First-principles data

We ran SevenNet-l3i5 (machine-learned potential) on monoclinic ordered Si0.5Ge2.5N4 (#6) (biaxial ε∥ = +1%, (001) plane) and found that its strain energy is 2.364 meV/atom and its mean in-plane normal stress in the tension-positive convention is 3.090 GPa. When Ca2Au2Pb (P4/mbm) (+1% uniaxial strain along [110]) is calculated with MACE-MPA-0 (machine-learned potential), the strain energy is 0.391 meV/atom and the axial stress under uniaxial loading (tensile positive) is 0.486 GPa. We ran MACE-MPA-0 (machine-learned potential) on ZnIn2O4 (Pnma) (-2.4% uniaxial strain along [100]) and found that its strain energy is 3.862 meV/atom and its axial stress under uniaxial loading (tensile positive) is -3.694 GPa. We ran PBEsol on orthorhombic MoW2Si6 (#21) (biaxial ε∥ = +2%, (001) plane) and found that its strain energy is 13.53 meV/atom and its mean in-plane normal stress in the tension-positive convention is 7.908 GPa.